bare monoclinic HfO2(-111), surface Hf atom (bonded to 6 O, and to O of the adsorbate; 1.3 Å below the adsorbate-free surface's top heavy atom; one of 2 alike) beside reacted acetylacetone (enol) (split into C5H7O2 (on Hf) and H (on O)), coverage 0.76 per nm² by PBEsol ΔSCF on r²SCAN+rVV10 geometries (remark: its lab check passed, but had no case like this; other products may be lower; less sure for a transition metal in a compound) → Hf 4f7/2 relative binding energy (substrate line set to zero) 0.08 eV
Ru(EtCp)2 adsorbed on Al-terminated RuAl(100) precovered with 1.2 (EtCp) per nm², 1.61 nm² cell by rev-vdW-DF2 (remark: the search may have missed a lower arrangement of the layer) → maximum C-C bond length within the adsorbate 1.53 Å, longest intra-adsorbate Ru-C bond length 2.20 Å
c-Si, complex of hydrogen at an interstitial site and a substitutional tellurium dopant, charge +1, C3v symmetry by RPBE at r²SCAN's lattice → H-Si bond distance at the defect in the 64-site cell with one k-point 1.548 Å
LaZn2Al2 (space group I4/mmm), r2SCAN structure by r²SCAN with spin–orbit coupling → (ρ₀λ)_a, constant mean free path 15.5 ×10⁻¹⁶ Ω m², c-axis ρ₀λ figure of merit in the constant-mean-free-path approximation 22.0 ×10⁻¹⁶ Ω m², constant-mean-free-path ρλ (harmonic mean over the three principal axes) 17.2 ×10⁻¹⁶ Ω m²
aqueous reaction with reactants CH3C(O)OOH and GeH2(OH)(GeH3) and products CH3COOH and GeH2(OH)(OGeH3), undissociated molecules at 1 mol/L in pure water, no explicit solvent by ωB97M-V/C-PCM//B3LYP-D4 (remark: checked against only a few measurements) → Gibbs free energy change for the reaction at 25 °C -368.9 kJ mol⁻¹
antipolar Pbca phase of HfO2 with Co substituted on 6.25% of the cation sites and 3.12% of the O sites vacant for charge compensation, stress-free, one quasi-random Hf30Co2O62 cell by r²SCAN+rVV10 → CN_eff(Co) 5.7, average length of bonds to Co 2.132 Å, CN_eff(Hf) 6.7, average length of bonds to Hf 2.125 Å, CN_eff(O) 3.4, average length of bonds to O 2.125 Å
initially bare Si0.5Ge0.5(100), with buckled dimers (p(2×2)), after adsorbing 3.3 HCl per nm², 1.23 nm² cell by r²SCAN+rVV10 (remark: one random arrangement of the alloy; this method missed its lab check on level shifts) → modification-induced vacuum level shift, measured against the potential deep inside the slab 0.33 eV
Ge-I, substitutional iridium dopant by r2SCAN → nearest-neighbor Ir-Ge distance (charge state +1) 2.40 Å, off-centre displacement of the Ir atom at charge +1 0.07 Å, nearest-neighbor Ir-Ge distance (charge state -1) 2.34 Å, off-centre displacement of the Ir atom at charge -1 0.21 Å